PBEsol predicts that the Cu atom occupying one Al site at a Σ11 (113)/[1-10] symmetric tilt grain boundary in Cu3Au-type Al3Sc (one solute per 1.11 nm² of boundary area) (remark: not checked against measurements) has a minimum segregation energy over all sites, relative to a substitutional site in bulk Al3Sc (negative if bound) of 0.12 eV.
r²SCAN predicts that Sc-site S at the commensurate Al3Sc(111)/TiN(111) heterointerface, Ti-terminated on the TiN side (substitutional solute on the Sc sublattice at 0.6 Å from the interfacial plane, 0.87 nm² per solute, 1:4 supercell matching, rotation 0°, in-plane strain in TiN of -3.4% and -3.4%) (remark: not checked against measurements; an idealized interface, with no sites tried inside the TiN) has a bulk-to-segregation-site energy difference for the solute, substitutional in bulk Al3Sc as reference (negative = exothermic segregation) of -2.22 eV.
r2SCAN+rVV10 gives Cu substituting for Sc at the coincidence interface of Al3Sc(111) with two sheets of graphene (substituting on the most open Sc site, one solute atom per 0.87 nm², matched at 3:16 surface cells, rotated by 30°, graphene strained by 1.8% and 1.8%) (remark: not checked against measurements; an idealized interface, with no sites tried inside the graphene) a bulk-to-segregation-site energy difference for the solute, substitutional in bulk Al3Sc as reference (negative = exothermic segregation) of -0.59 eV.
PBEsol predicts that Al3Sc(111)/SiO2(0001) coincidence interface (α-quartz, O-terminated), P on Al site (1 solute per 0.87 nm², 3:4 surface unit cell match, twist angle 30°, SiO2 strain 1.7% and 1.7%) (remark: not checked against measurements; an idealized interface, with no sites tried inside the SiO2; the partner has distorted; a lower structure may exist) has a minimum segregation energy over all sites, relative to a substitutional site in bulk Al3Sc (negative if bound) of -1.52 eV.
PBEsol predicts that an atom of sulfur replacing aluminum at the coincidence interface joining the (111) face of Al3Sc to the (0001) face of titanium (one solute per 0.87 nm² of interface, lattice-matched at 1:4 surface cells with a 0° twist, mismatch strain of -1.6% and -1.6% taken up by Ti) (remark: not checked against measurements; an idealized interface, with no sites tried inside the Ti) has a minimum segregation energy over all sites, relative to a substitutional site in bulk Al3Sc (negative if bound) of -1.26 eV.
PBEsol gives S substituting for Sc at the Al3Sc(111)/Ta-terminated WC-type TaN(0001) coincidence interface (1 solute per 0.87 nm², 1:4 surface unit cell match, twist angle 0°, TaN strain -1.6% and -1.6%) (remark: not checked against measurements; an idealized interface, with no sites tried inside the TaN) a minimum segregation energy over all sites, relative to a substitutional site in bulk Al3Sc (negative if bound) of -1.56 eV.
r²SCAN gives an atom of chlorine replacing scandium at the coincidence interface joining the (111) face of Al3Sc to the (0001) face of ruthenium (substitutional Sc site, distance to interface 1.2 Å, area per solute atom 0.87 nm², surface unit cell ratio 3:13, rotation angle 16.1°, Ru strain 2.7% and 2.7%) (remark: not checked against measurements; an idealized interface, with no sites tried inside the Ru) a bulk-to-segregation-site energy difference for the solute, substitutional in bulk Al3Sc as reference (negative = exothermic segregation) of -1.28 eV.